Computed values

trigonal Ti$_{6}$O [No. 162] by r²SCAN => formation enthalpy -0.89 eV/atom
rhombohedral SrNaSeCl [No. 160] by r²SCAN => formation enthalpy -2.12 eV/atom
orthorhombic VHfCN [No. 31] by HSE06 (remark: doubtful: it includes the strain energy of another functional's geometry) => formation enthalpy -0.80 eV/atom
monoclinic Ti$_{4}$BC$_{3}$ [No. 8] by RPA@r2SCAN => formation enthalpy -0.54 eV/atom
monoclinic Ga$_{2}$PbCaO$_{5}$ [No. 8] by PBEsol => formation enthalpy -1.95 eV/atom
tetragonal Ba$_{2}$RbSbO [No. 123] by HSE06 => formation enthalpy -1.53 eV/atom
tetragonal AsVO$_{4}$ [No. 141] by r²SCAN => formation enthalpy -1.70 eV/atom
hexagonal AgPt$_{4}$La [No. 187] by optB88-vdW => formation enthalpy -0.63 eV/atom
monoclinic Nb$_{7}$Ta$_{2}$ [No. 12] by PET-OMat-S (machine-learned potential) => formation enthalpy 0.00 eV/atom
cubic Ni$_{7}$Mn [No. 225] by TM => formation enthalpy -0.06 eV/atom
tetragonal ZnPd$_{2}$Ta [No. 123] by WC => formation enthalpy -0.46 eV/atom
Ba4CaSe5 [I4/mmm] by PET-OMat-S+D3(BJ) (machine-learned potential) => formation enthalpy -2.03 eV/atom
tetragonal Ru$_{2}$Sc$_{3}$Si [No. 123] by HSE06 => formation enthalpy -0.80 eV/atom
monoclinic Al$_{4}$N$_{3}$P [No. 6] by rSCAN (remark: doubtful: it includes the strain energy of another functional's geometry) => formation enthalpy -1.16 eV/atom
tetragonal Zn$_{2}$WTi$_{3}$ [No. 123] by PBEsol => formation enthalpy -0.17 eV/atom
ordered KLiSe₀.₂₅S₀.₂₅Te₀.₅ [I4mm] by PET-OMAD-S (machine-learned potential) => formation enthalpy -1.14 eV/atom